| crystal | space group | functional | result |
|---|---|---|---|
| tetragonal RhPt6Cu2 | P4_2/mnm, tetragonal | r2SCAN meta-GGA | formation energy from the elements -0.08 eV/atom |
| BaDyFe4O7 | P21 | r²SCAN+U | modulus of elasticity in shear 38.1 GPa; Young's modulus E 103 GPa; Poisson ratio 0.35; ρ_calc 5.84 g cm⁻³; B 117 GPa; universal elastic anisotropy (A_U) 0.25 |
| β-NiZn | Pm-3m, cubic | r2SCAN meta-GGA | net magnetic moment μ 0.10 μB/atom |
| cubic Cs4PbGe3Cl12 | Im-3m, cubic | r²SCAN+rVV10 | energy offset between the first and second valence bands 1.91 eV |